Q: What does ωB97X-D3(BJ) give for the pre-reaction complex of the gas-phase oxidative addition Mo(CO)5 + CH3CH2I → Mo(C2H5)I(CO)5 (S = 0)?
A: The scissile C–I bond distance is 2.13 angstrom, the MBO(C–I) for the bond broken during the reaction is 1.00, the Mo–C distance (bond formed in the reaction) is 3.91 angstrom, the Mayer bond order of the Mo–C bond formed in the reaction is 0.00, the Mo–I distance (bond formed in the reaction) is 2.79 angstrom and the Mayer bond order of the Mo–I bond formed in the reaction is 0.55.

Q: What does ωB97X-D3(BJ) give for the transition state of the gas-phase oxidative addition RhCl(PF3) + CH3CH2I → Rh(C2H5)ClI(PF3) (singlet path)?
A: The breaking C–I bond length is 2.39 angstrom, the C–I Mayer BO (bond being broken) is 0.70, the r(Rh–C) for the bond being formed is 2.32 angstrom, the Mayer bond order between the bond-forming Rh and C atoms is 0.35, the r(Rh–I) for the bond being formed is 2.59 angstrom and the Mayer bond order between the bond-forming Rh and I atoms is 0.67.

Q: What does ωB97X-D3(BJ) give for the transition state of the gas-phase oxidative addition Mo(CH2CHCH2)Cp(CO) + CH3CH2I → Mo(CH2CHCH2)(C2H5)CpI(CO) (on the singlet surface)?
A: The breaking C–I bond length is 2.47 angstrom, the C–I Mayer BO (bond being broken) is 0.60, the r(Mo–C) for the bond being formed is 2.87 angstrom, the Mayer bond order between the bond-forming Mo and C atoms is 0.33, the r(Mo–I) for the bond being formed is 2.83 angstrom and the Mayer bond order between the bond-forming Mo and I atoms is 0.70.

Task: estimate the ωB97X-D3(BJ) result for the gas-phase oxidative addition Ir(MeCp) + CH3CH2I → Ir(C2H5)(MeCp)I.
Answer: interatomic distance of the former C–I bond in the product 3.28 angstrom, Mayer bond order between the formerly bonded C and I atoms in the product 0.02, Ir–C internuclear separation for the product's new bond 2.06 angstrom, Ir–C Mayer bond order in the product (new bond) 0.92, Ir–I internuclear separation for the product's new bond 2.57 angstrom and Ir–I Mayer bond order in the product (new bond) 0.92

Q: What does ωB97X-D3(BJ) give for the transition state of the gas-phase oxidative addition RhCp + CH3CH2I → Rh(C2H5)CpI (along the triplet reaction coordinate)?
A: The breaking C–I bond length is 2.29 angstrom, the C–I Mayer BO (bond being broken) is 0.80, the r(Rh–C) for the bond being formed is 2.38 angstrom, the Mayer bond order between the bond-forming Rh and C atoms is 0.28, the r(Rh–I) for the bond being formed is 2.61 angstrom and the Mayer bond order between the bond-forming Rh and I atoms is 0.55.

Q: What does ωB97X-D3(BJ) give for the transition state of the gas-phase oxidative addition Co(CO)2(NO) + CH3CH2I → Co(C2H5)I(CO)2(NO) (singlet path) (remark: spin-contaminated)?
A: The breaking C–I bond length is 2.55 angstrom, the C–I Mayer BO (bond being broken) is 0.56, the r(Co–C) for the bond being formed is 2.43 angstrom, the Mayer bond order between the bond-forming Co and C atoms is 0.36, the r(Co–I) for the bond being formed is 2.59 angstrom and the Mayer bond order between the bond-forming Co and I atoms is 0.60.

Q: What does ωB97X-D3(BJ) give for the reactant complex of the gas-phase oxidative addition Rh(CH2CHCH2)(CO) + CH3CH2I → Rh(CH2CHCH2)(C2H5)I(CO) (singlet)?
A: The scissile C–I bond distance is 2.13 angstrom, the MBO(C–I) for the bond broken during the reaction is 1.00, the Rh–C distance (bond formed in the reaction) is 3.75 angstrom, the Mayer bond order of the Rh–C bond formed in the reaction is 0.00, the Rh–I distance (bond formed in the reaction) is 2.58 angstrom and the Mayer bond order of the Rh–I bond formed in the reaction is 0.51.

Task: estimate the ωB97X-D3(BJ) result for the reactant complex of the gas-phase oxidative addition Rh(acac)(CO) + CH3CH2I → Rh(C2H5)(acac)I(CO) (singlet; acac: acetylacetonate).
Answer: scissile C–I bond distance 2.13 angstrom, MBO(C–I) for the bond broken during the reaction 1.01, Rh–C distance (bond formed in the reaction) 3.60 angstrom, Mayer bond order of the Rh–C bond formed in the reaction 0.00, Rh–I distance (bond formed in the reaction) 2.58 angstrom and Mayer bond order of the Rh–I bond formed in the reaction 0.65

Task: estimate the PBE0-D3(BJ) result for gaseous CI.
Answer: r(C-I) between the central atom and the ligand 2.020 angstrom, q_IAO of the central C -0.33 e and q(C) of the central atom from Bader analysis -0.20 e

Task: estimate the ωB97X-D3(BJ) result for the oxidative addition Co(CO)2(NO)(g) + CH3CH2I(g) → Co(C2H5)I(CO)2(NO)(g).
Answer: length of the reacting C–I bond in the second reactant 2.13 angstrom, Mayer bond index for the C-I bond that reacts in the second reactant 1.03 and Hirshfeld atomic charge of C at the reaction center in reactant 2 -0.08 e

Q: What does ωB97X-D3(BJ) give for the pre-reaction complex of the gas-phase oxidative addition RhCl(CO) + CH3CH2I → Rh(C2H5)ClI(CO) (triplet state)?
A: The scissile C–I bond distance is 2.14 angstrom, the MBO(C–I) for the bond broken during the reaction is 1.00, the Rh–C distance (bond formed in the reaction) is 3.76 angstrom, the Mayer bond order of the Rh–C bond formed in the reaction is 0.00, the Rh–I distance (bond formed in the reaction) is 2.76 angstrom and the Mayer bond order of the Rh–I bond formed in the reaction is 0.49.

Q: What does ωB97X-D3(BJ) give for the gas-phase oxidative addition MoCp(CO)(NO) + CH3CH2I → Mo(C2H5)CpI(CO)(NO)?
A: The interatomic distance of the former C–I bond in the product is 4.74 angstrom, the Mayer bond order between the formerly bonded C and I atoms in the product is 0.00, the Mo–C internuclear separation for the product's new bond is 2.25 angstrom, the Mo–C Mayer bond order in the product (new bond) is 0.97, the Mo–I internuclear separation for the product's new bond is 2.76 angstrom and the Mo–I Mayer bond order in the product (new bond) is 1.01.